DFT results

According to HSE06-D3(BJ)//r2SCAN+rVV10, the reaction O-H* + ZrCp(NMe2)3 → O-Zr(C5H5)(NMe2)2* + HNMe2 (ZrCp(NMe2)3 = (cyclopentadienyl)tris(dimethylamido)zirconium) at a full inhibitor layer of (dimethylamino)trimethylsilane (bound by SiMe3(NMe2) + H* → SiC3H9* + C2H7N; 2.8 per nm²), less one molecule per cell, on amorphous SiO2 with 4.1 OH per nm² (1.45 nm² cell) (remark: not checked against measurements; one patch of a glass that a learned potential made; the slab has a lower form) has an energy change of reaction from isolated reactants to adsorbed products of -1.03 eV. According to transition-state theory on ωB97M-V//r2SCAN+rVV10, the reaction Mo(CO)6 → MoC6O6* (in which its C bonds to the surface's O) on aminated (001) facet of monoclinic HfO₂ with bridge sites occupied by NH₂ at 3.8 groups/nm² and OH at 3.8 groups/nm² (10 Pa gas pressure, 1.06 nm² cell) (remark: r2SCAN+rVV10 missed its lab check on sticking probabilities; the slab has a lower form; with estimated vibrations) has a log10 k_fwd (k_fwd in s⁻¹, adsorbed reactant) at 250 °C of 4.7.